Calculated properties

Within r2SCAN+U, HfTiO<sub>4</sub> [P2/c, No. 13] is found to have a magnetization M of 0.0 μB/atom.
Within r²SCAN, TbNi4Cd [F-43m] is found to have a ρ<sub>calc</sub> of 9.94 g/cm3, an energy above the convex hull of competing phases of -38 meV atom⁻¹ and a Fermi-level density of states of 0.49 per eV per atom.
LaSc<sub>3</sub>Te<sub>6</sub> [P2<sub>1</sub>/c, No. 14] was studied in r2SCAN+rVV10, where its atomic volume equals 31 Å3/atom.
the Ga<sub>2</sub>GeTe (110) surface [I-42d, No. 122] was studied in the study of adsorption in HSE06+D4 (starting from r2SCAN's structures), where its E<sub>ads</sub>(H) from HSE06+D4 equals 0.12 eV.
Sc5ZrCo4 [P4/mmm] was studied in r²SCAN, where its maximum local magnetic moment equals 1.23 Bohr magnetons, its magnetic polarization J equals 0.00 T, its absolute value of the spin polarization at E<sub>F</sub> equals 0.00 % and its FM stabilisation energy against the most favourable competing order equals -5 meV per magnetic atom.
the Pt<sub>2</sub>Te (10-12) surface [P6<sub>3</sub>/mmc, No. 194] was studied in r²SCAN, where its surface energy equals 0.6 J/m2.
the MnGe<sub>2</sub>Se<sub>4</sub> (0001) surface [R-3m, No. 166] was studied in r2SCAN+rVV10, where its E<sub>vac</sub> − E<sub>F</sub> equals 5.2 eV.
Within r²SCAN, NiIr2F9 [P321] is found to have a bulk elastic modulus of 43 GPa.
Within r²SCAN, MgGeTeO<sub>6</sub> [P312, No. 149] is found to have an atomic volume of 11 Å3/atom.
Within r²SCAN, YHf<sub>2</sub>N<sub>3</sub> [P6<sub>3</sub>mc, No. 186] is found to have a bulk elastic modulus of 237 GPa.
Within r²SCAN, Sc<sub>3</sub>SeS<sub>2</sub> [Immm, No. 71] is found to have an atomic volume of 19 Å3/atom.
Ag<sub>2</sub>HgGeTe<sub>3</sub>S [Cm, No. 8] was studied in r2SCAN+rVV10, where its ρ<sub>calc</sub> equals 6.48 g/cm3, its energy above the convex hull of competing phases equals 37 meV atom⁻¹ and its cohesion energy equals 2.84 eV atom⁻¹.
Within PBEsol, Co<sub>2</sub>PtTe<sub>6</sub> [P-31m, No. 162] is found to have a formation energy per atom of -0.3 eV atom⁻¹.
CaTa<sub>3</sub>S<sub>6</sub> [P6<sub>3</sub>/mcm, No. 193] was studied in r²SCAN, where its atomic volume equals 21 Å3/atom.
C2N2Se [Cmce] was studied in HSE06, where its computed energy gap equals 4.8 eV.
Within HSE06+D3, MgZrN<sub>2</sub> [I4<sub>1</sub>/amd, No. 141] is found to have a formation energy per atom of -1.6 eV atom⁻¹.